At the DFT-r2SCAN level, an O atom (bonded to 2 Ga and 1 Zn; 3.36 Å from the defect) at interstitial H (charge -1; as a hydroxyl; nearest metals Zn at 2.4 Å, Ga at 2.5 Å, Ga at 2.5 Å, In at 2.7 Å and Zn at 3.2 Å) in amorphous InGaZnO4 (remark: such values missed their lab check; a learned potential made the glass; metals trap two of the electrons, and in HSE06 such forms are almost never as stable as charge +1; includes a lasting rearrangement of the glass) shows an electric quadrupole coupling constant C_Q of the O-17 nucleus of 5.70 MHz and an electric-field-gradient (EFG) asymmetry η of 0.37.